Computed values

PBEsol predicts that Lu2MgPd3 (space group P4/mmm) has a volume of 18.2 Å³/atom. r2SCAN gives K3Au3Sb2 (space group R-3m) a density of 6.46 g/cm³, an energy above competing phases of -29 meV/atom and a cohesive energy of 2.79 eV/atom. r2SCAN predicts that NaCl-type gadolinium mononitride has a formation energy of -1.78 eV/atom. In experiments on GdN (Fm-3m), the formation enthalpy is -331 kJ/mol (rock salt). r2SCAN+D4 predicts that rhombohedral hafnium(IV) selenide (HfSe2) (space group R-3m, no. 166) has a formation energy of -1.55 eV/atom. r2SCAN, for the best-conducting or the mean polarisation gives hexagonal B2 Co3 Y1 (space group P6/mmm, no. 191) (remark: above a zero of ε1 at 1.28 eV that is too damped to count) an energy of the lowest plasmon for the best-conducting or the mean polarisation of 13.52 eV. r2SCAN+rVV10 predicts that monoclinic Bi1 Br2 Sb1 (space group C2/m, no. 12) has a magnetic moment of 0.00 μB/atom. r2SCAN+rVV10 gives rhombohedral Cl12 Cs3 Ge3 In1 (space group R3m, no. 160) a lowest optical vibration at Γ of 24 cm⁻¹, a highest vibration at Γ, with the longitudinal shift of 321 cm⁻¹ and a mean frequency of the polar vibrations of 73 cm⁻¹. r2SCAN predicts that PbHg(SCN)4 (space group I222) has a formation energy of 0.20 eV/atom. r2SCAN gives cubic barium dichloride a magnetic moment of 0.00 μB/atom. phonons alone in r2SCAN, at 300 K gives tetragonal Al5 Co1 Zr1 (space group P4/mmm, no. 123) a mean free path of electrons at 300 K in r2SCAN of 17.3 nm. r2SCAN predicts that Ca4Cu2P3I (space group P-3m1) has a magnetic moment of 0.00 μB/atom. r2SCAN+rVV10 predicts that Cs2GeBrCl3 (space group Cm) has a volume of 35.0 Å³/atom. r2SCAN predicts that LiScMo2O8 (space group P-3m1) has a formation energy of -2.52 eV/atom. r2SCAN+rVV10 gives tetragonal Pd5 Se1 Tl1 (space group P4/mmm, no. 123) a magnetic moment of 0.00 μB/atom. r2SCAN+rVV10, from the Fermi surface gives tetragonal Ca1 N1 Pd1 (space group P4/nmm, no. 129) a mean plasma frequency of 2.24 eV. HSE06 gives monoclinic Cu1 K3 Mo2 O8 (space group C2/c, no. 15) a calculated band gap of 3.26 eV.